formula, functional, remark, dielectric film density [g/cm3], insulator's high-frequency relative permittivity ε_∞
amorphous Ga₀.₉Zn₀.₁O₁.₄₅ deposited on InGaAs₂, DFT-r2SCAN, a learned potential made the glass; this method failed its lab check, 5.151, 3.522
amorphous Al₀.₅Zr₀.₅O₁.₂₇N₀.₃₂ deposited on single-layer MoTe₂, DFT-r2SCAN, a learned potential made the glass; this method failed its lab check, 4.238, 4.093